With DFT-r2SCAN, we obtain for the (01-12) surface of Ca2Pd3Al (R-3m) (ending in half a plane of PdAl over Ca) a specific surface energy of 1.1 J m⁻². With r2SCAN+U, we obtain for the (51$\bar{1}$) surface of Ca5 Mn1 O6 (C2/m) (Ca5 Mn1 O6-terminated, with Ca5 Mn1 O6 beneath) a specific surface energy of 0.8 J m⁻². Calculations on the (10$\bar{1}$0) surface of Ca2 Ga1 Zn6 (P$\bar{3}$m1) (Zn-terminated, with Ca beneath) with DFT-r2SCAN yield a specific surface energy of 0.8 J m⁻². With DFT-r2SCAN, we obtain for the (0001) surface of MoN2 (P63/mmc) (ending in N over Mo) a specific surface energy of 2.1 J m⁻². Calculations on the (0001) surface of Ba2La2NiTe2O12 (R-3) (ending in Ba over 3 O) with r2SCAN+U yield a specific surface energy of 0.5 J m⁻². With DFT-r2SCAN, we obtain for the (111) surface of Co2 Ga1 Hf1 (Fm$\bar{3}$m) (terminated by a half-occupied layer of Hf, with Co beneath) a specific surface energy of 2.6 J m⁻². Calculations on the (111) surface of L12 ScPt3 (Pm-3m) (ending in ScPt3 over ScPt3) with DFT-r2SCAN yield a specific surface energy of 2.0 J m⁻². With DFT-r2SCAN, we obtain for the (001) surface of rubidium ruthenate (Pnma) (Rb-terminated, with 2 O beneath) a specific surface energy of 0.2 J m⁻². With DFT-r2SCAN, we obtain for the (11$\bar{1}$) surface of Ca2 Ga1 Pd2 (C2/c) (Ga-terminated, with Ca beneath) a specific surface energy of 1.0 J m⁻². Calculations on the (010) surface of Au1 La1 O3 (Pbcm) (LaO$_2$-terminated, with Au beneath) with DFT-r2SCAN yield a specific surface energy of 0.9 J m⁻². With DFT-r2SCAN, we obtain for the (001) surface of Ca2 In1 (Pnma) (Ca-terminated, with In beneath) a specific surface energy of 0.7 J m⁻². With DFT-r2SCAN, we obtain for the (0001) surface of Rh1 Sn4 (P3$_1$21) (terminated by a half-occupied layer of Sn, with Sn beneath) a specific surface energy of 0.9 J m⁻². With DFT-r2SCAN, we obtain for the (111) surface of Mg2 Pt1 Rh1 (Fm$\bar{3}$m) (terminated by a half-occupied layer of Pt, with Mg beneath) a specific surface energy of 2.0 J m⁻². With DFT-r2SCAN, we obtain for the (10$\bar{1}$0) surface of Co3 Si1 (P6$_3$/mmc) (CoSi-terminated, with 2 Co beneath) a specific surface energy of 1.8 J m⁻². With DFT-r2SCAN, we obtain for the (10$\bar{1}$4) surface of zinc hexafluorostannate (R$\bar{3}$) (terminated by a half-occupied layer of F, with a half-occupied layer of F and ZnSnF$_2$ beneath) a specific surface energy of 0.7 J m⁻². With DFT-r2SCAN, we obtain for the (001) surface of Ba7 Ge6 (Pnma) (terminated by 2 Ba (out of 6 Ba), with 4 Ba (out of 6 Ba), Ge, Ge and BaGe$_4$ beneath) a specific surface energy of 0.8 J m⁻². Calculations on the (001) surface of B2 Ge2 O8 Sr1 (Pnma) (Ge$_2$O$_2$-terminated, with O beneath) with DFT-r2SCAN yield a specific surface energy of 0.8 J m⁻². Calculations on the (011) surface of O7 P2 Ru1 (P$\bar{1}$) (terminated by a half-occupied layer of O, with P, a half-occupied layer of O and 2 O beneath) with DFT-r2SCAN yield a specific surface energy of 0.9 J m⁻². With DFT-r2SCAN, we obtain for the (100) surface of O6 P1 Sr1 V1 (P2$_1$/c) (O-terminated, with O and VP beneath) a specific surface energy of 0.6 J m⁻². Calculations on the (100) surface of C4H4BrCsN2O3 (P21/c) (ending in Br over CsO) with r2SCAN+rVV10 yield a specific surface energy of 0.2 J m⁻². With r2SCAN+rVV10, we obtain for the (10$\bar{2}$) surface of K2 Nd1 P2 S7 (P2$_1$/c) (K-terminated, with S beneath) a specific surface energy of 0.2 J m⁻². Calculations on the (110) surface of Ga1 Mg2 N4 V1 (Pmn2$_1$) (Ga-terminated, with N beneath) with DFT-r2SCAN yield a specific surface energy of 1.4 J m⁻². With DFT-r2SCAN, we obtain for the (100) surface of Mn1 O6 Pt3 (Cmmm) (terminated by a half-occupied layer of O, with a half-occupied layer of Pt, a half-occupied layer of O and MnPtO$_2$ beneath) a specific surface energy of 1.7 J m⁻². With DFT-r2SCAN, we obtain for the (100) surface of Ag1 As2 La1 (Pbcm) (LaAs-terminated, with Ag beneath) a specific surface energy of 0.9 J m⁻². Calculations on the (101) surface of AuSn3Se2 (I4/mmm) (ending in half a plane of Sn over Se, Sn and Au) with r2SCAN+rVV10 yield a specific surface energy of 0.5 J m⁻². Calculations on the (11$\bar{2}$0) surface of Cu1 La3 S7 Si1 (P6$_3$) (terminated by a half-occupied layer of Cu$_2$Si$_2$S$_2$, with 2 S beneath) with DFT-r2SCAN yield a specific surface energy of 0.9 J m⁻². Calculations on the (010) surface of As2 Cd1 Eu2 (Cmc2$_1$) (Eu-terminated, with As beneath) with r2SCAN+rVV10 yield a specific surface energy of 0.9 J m⁻². Calculations on the (121) surface of Mn1 Pd4 (I4/m) (Mn1 Pd4-terminated, with Mn1 Pd4 beneath) with DFT-r2SCAN yield a specific surface energy of 1.5 J m⁻². Calculations on the (010) surface of IST (Immm) (In$_3$SbTe$_2$-terminated, with In$_3$SbTe$_2$ beneath) with r2SCAN+rVV10 yield a specific surface energy of 0.4 J m⁻². With DFT-r2SCAN, we obtain for the (103) surface of Al4 Ge2 La2 Rh1 (I4/mmm) (La-terminated, with Al beneath) a specific surface energy of 1.4 J m⁻². Calculations on the (10-10) surface of RhTe (P63/mmc) (ending in Te over 2 Rh) with DFT-r2SCAN yield a specific surface energy of 0.5 J m⁻². Calculations on the (001) surface of Gd1 O9 Ta3 (C2/m) (Gd-terminated, with 2 O beneath) with DFT-r2SCAN yield a specific surface energy of 1.0 J m⁻².